Calculated properties

Compound, Symmetry, Case, Theory, Remark, Result
SrVO3F, Pm, -, DFT (r2SCAN), -, E_form -3.13 eV/atom
ZrW2B4, Immm, -, DFT (r2SCAN), -, ρ_calc 11.63 g/cc; decomposition energy ΔE_d (compound minus competing phases) 55 meV/atom; cohesion energy 7.23 eV/atom; electronic density of states at the Fermi level N(E_F) 0.28 per eV per atom
Ti2Hf5B2, Pmn21, -, DFT (r2SCAN), -, ρ_calc 10.97 g/cc; decomposition energy ΔE_d (compound minus competing phases) 46 meV/atom; cohesion energy 6.30 eV/atom; electronic density of states at the Fermi level N(E_F) 0.57 per eV per atom
BeCd2O3, Cmc21, -, DFT (r2SCAN), -, magnetic moment per atom 0.00 μ_B/atom
PdGeO4, Cmmm, (110) surface, DFT (r2SCAN), -, surface energy 1.49 J/m2
InPd9Ni6, P4/mmm, -, DFT (r2SCAN), the magnetic order is undecided, magnetic moment per atom 0.48 μ_B/atom
SnZnV6, Pm-3, -, DFT (r2SCAN), -, largest atomic magnetic moment 1.38 μB; magnetization 0.00 T; abs(P(E_F)) 0.00 %; magnetic energy difference ΔE = E_other − E_FM (lowest-energy other order) -51 meV per magnetic atom
OsFe2O6, P42/mnm, -, r²SCAN+U, -, electronic density of states at the Fermi level N(E_F) 0.134 per eV per atom
PdY2As2, P63/mmc, (11-28) slab, DFT (r2SCAN), -, surface energy 1.11 J/m2
V4MnO5, C2/m, -, r²SCAN+U, -, largest atomic magnetic moment 4.17 μB; magnetization 0.00 T; magnetic energy difference ΔE = E_other − E_FM (lowest-energy other order) -265 meV per magnetic atom
AlZnPO, P1, -, r²SCAN+rVV10, -, ρ_calc 3.81 g/cc; decomposition energy ΔE_d (compound minus competing phases) 130 meV/atom; cohesion energy 4.46 eV/atom
MgSO4, Cmcm, -, G₀W₀@r²SCAN, -, calculated smallest vertical QP gap minus fundamental QP gap (G₀W₀ without e–h interaction) 0.10 eV